First-principles data

orthorhombic FePd3B4 (Pmm2), 120-degree spiral spin configuration by AM05 (remark: doubtful) => relative energy ΔE (FM start = 0) -0.168 meV per Fe atom
tetragonal Ba2ScFeO6 (P4/mmm), collinear up-up-down state by DFT (PBEsol) (remark: doubtful) => relative energy ΔE (FM start = 0) 54.66 meV per Fe atom
rhombohedral lanthanum orthoferrite (R-3c), ↑↑↓↓ by SCAN+rVV10 (remark: doubtful) => relative energy ΔE (FM start = 0) -80.91 meV per Fe atom
Fe2RuNi2Cu (C2), spins up-up-down by HSE06 hybrid DFT (remark: doubtful) => relative energy ΔE (FM start = 0) 151.0 meV per Fe atom
ZrFeOs2B2 (Cmmm), spins 120° spiral by DFT-LDA (remark: doubtful) => relative energy ΔE (FM start = 0) 39.25 meV per Fe atom
monoclinic FeNi2Se4 (C2/m), collinear up-up-down state by DFT-LDA (remark: doubtful: it includes the strain energy of another functional's geometry) => relative energy ΔE (FM start = 0) 3.113 meV per Fe atom
tetragonal TiFe2In (P4/mmm), ↑↑↓↓ by AM05 (remark: doubtful: it includes the strain energy of another functional's geometry) => relative energy ΔE (FM start = 0) 7.445 meV per Fe atom
FeNbGe2 (Pmmn), spins up-up-down-down by r2SCAN meta-GGA (remark: doubtful) => relative energy ΔE (FM start = 0) 263.4 meV per Fe atom
wurtz-stannite Cu2FeSiS4, ↑↑↓↓ by B1WC (remark: doubtful) => relative energy ΔE (FM start = 0) -15.71 meV per Fe atom